DFT results

## Ga$_{2}$AlInS$_{6}$ [Cm, #8]
B3LYP results
calculated energy gap: 2.29 eV

## Mg$_{3}$Pb$_{3}$Zn$_{2}$S$_{8}$ [C2/m, #12]
DFT-LDA results
calculated energy gap: 0.82 eV

## CdMg$_{2}$Se$_{3}$ [P$\bar{3}$m1, #164]
RPBE results
calculated energy gap: 1.01 eV

## SnSSe, sheet, +0.75% uniaxial strain in its plane, at right angles to a shortest lattice vector
HSE06@PBE results
calculated energy gap: 1.44 eV

## Na$_{2}$NbSbO$_{6}$ [R$\bar{3}$, #148], R$\bar{3}$ configuration, 0% heteroatomic pairs
revTPSS results
calculated energy gap: 3.10 eV

## wurtzite GaAs [P63mc]
GW (G₀W₀@PBE) results
calculated energy gap: 0.95 eV
measured: GaAs (cubic, F-43m): band gap = 1.4 eV (298 K)

## cubic aluminum monophosphide
GW (G₀W₀@PBE) results
calculated energy gap: 2.39 eV
measured: band gap = 2.5 eV (300 K)

## ZrTi$_{2}$ [P6/mmm, #191]
DFT (PBEsol) results
calculated energy gap: 0.00 eV

## Pd8Ge3Si [Pmm2], at 16 GPa
r2SCAN meta-GGA results
calculated energy gap: 0.00 eV

## WMo$_{3}$Se$_{12}$, ultrathin sheet
HSE06 hybrid DFT results
calculated energy gap: 0.00 eV

## rock-salt lead monotelluride [Fm$\bar{3}$m, #225]
GW (G₀W₀@PBE) results
calculated energy gap: 1.16 eV
measured: band gap = 0.29 eV (bulk)

## ScGe$_{2}$GaTe$_{5}$ [P3m1, #156], under biaxial strain of +2% in the (0001) plane
r2SCAN meta-GGA results
calculated energy gap: 0.00 eV

## PtPdIn2 [C2/m], on the lattice of PtPdCd2
DFT (PBEsol) results
calculated energy gap: 0.00 eV

## GeZrO$_{3}$ [Pm$\bar{3}$m, #221]
r2SCAN meta-GGA results
calculated energy gap: 1.68 eV

## TaWCrC [P$\bar{3}$m1, #164], -1.2% [0001] uniaxial strain
optB88-vdW results
calculated energy gap: 0.00 eV

## SnTi3Se8 [P-4]
WC results
calculated energy gap: 0.86 eV

## Y3AlO6 [Cm], +2.4% biaxial strain in the (001) plane, other dimensions held
r2SCAN meta-GGA results
calculated energy gap: 4.22 eV

## CdZnTe$_{2}$ [R3m, #160], [1$\bar{1}$00]–[11$\bar{2}$0] shear strain: +1.12%
revPBE+D3(BJ) results
calculated energy gap: 0.81 eV

## W$_{3}$MoSe$_{4}$Te$_{3}$S [Pm, #6], [100]–[010] shear strain: +1.12%
PBE+D3(BJ) results
calculated energy gap: 0.65 eV

## CdHg$_{2}$S$_{3}$ [Cm, #8]
PBEsol0 results
calculated energy gap: 1.46 eV

## Mo$_{3}$Sb$_{2}$ [R$\bar{3}$m, #166]
revTPSS results
calculated energy gap: 0.00 eV

## Fe$_{2}$Co$_{3}$Ni$_{3}$ [P$\bar{4}$m2, #115], (001) in-plane biaxial strain of -2.4%, no out-of-plane cell relaxation
DFT (PBEsol) results
calculated energy gap: 0.00 eV

## GeBi2Te4, sheet, +1% biaxial strain in its plane
vdW-DF-cx results
calculated energy gap: 0.33 eV

## antifluorite dirubidium sulfide [Fm$\bar{3}$m, #225]
HSE06@PBE results
calculated energy gap: 3.00 eV

## NaInClI [P4/mmm, #123], lattice fixed to that of NaLiClI
WC results
calculated energy gap: 0.00 eV

## alpha-AlF3 [R-3c], +1.5% shear strain between [1-100] and [11-20]
GLLB-SC results
calculated energy gap: 13.51 eV
measured: unstrained AlF3 (R-3c): band gap = 11.0 eV (approximate value)

## AgCu$_{2}$Sn [P$\bar{6}$m2, #187], under biaxial strain of -1.6% in the (0001) plane
DFT-LDA results
calculated energy gap: 0.00 eV

## AlSb [Pm-3m]
r2SCAN meta-GGA results
calculated energy gap: 0.00 eV
measured: AlSb (zincblende, F-43m): band gap = 1.62 eV

## Pb$_{2}$ZrSnO$_{6}$ [Amm2, #38], under biaxial strain of -3% in the (100) plane
PBE0@PBE results
calculated energy gap: 4.63 eV

## Sr$_{2}$ZrRuO$_{6}$ [I4/m, #87], under biaxial strain of -4.5% in the (001) plane
DFT-LDA results
calculated energy gap: 0.00 eV

## pyrite-type ruthenium(IV) sulfide, initial structure: pyrite
r2SCAN+D3(BJ) results
calculated energy gap: 0.89 eV
measured: band gap = 1.3 eV (pyrite, indirect, approximate, optical absorption)

## W$_{3}$MoSe$_{12}$ [P4, #75]
PBE0@PBE results
calculated energy gap: 1.27 eV